With DFT-r2SCAN, we obtain for the (001) surface of rock-salt GeC (space group Fm-3m) (10.8 Å film) an average distance from each atom to its closest neighbor of 2.138 Å, a slab thickness between the outermost nuclei of 8.593 Å and a shortest interatomic contact of 2.126 Å.
Calculations on LaRhSi3 (space group I4mm) with DFT (LDA) yield an electronic DOS in a window of about ±0.4 eV centered on the Fermi energy of 0.337 states/eV per atom.
With HSE06@PBE, we obtain for a free-standing 2D crystal of SnHfO3 (space group R-3) (2 ML) an electron affinity of 2.10 eV.
With RPBE, we obtain for ScTa3Re2 (space group Imm2) a calculated band gap Eg of 0.00 eV.
Calculations on the neutral point defect H(i) in IrNiSi2 (space group Pmn2_1) (calculated in a cell of 32 atoms) with DFT-PBE yield an electronic DOS in a window of about ±0.4 eV centered on the Fermi energy of 0.229 states/eV per atom.
Calculations on Pb8TeSSe6 (space group P2/m) with DFT-PBEsol (remark: doubtful: it relaxed to a cell whose proportions differ from the given one's by over 8%) yield an average volume per atom of 28.6 Å3/atom.
Calculations on the (101) surface of Zr2Al (space group I4/mcm) (16.9 Å film) with PET-MAD-S 1.6 (machine-learned potential) yield a γ_surf of 1.76 J m-2.
Calculations on a free-standing 2D crystal of BiSbS3 (space group C2/m) (number of layers: 1) with PBE+D3(BJ) yield a cleavage energy of 0.34 J m-2.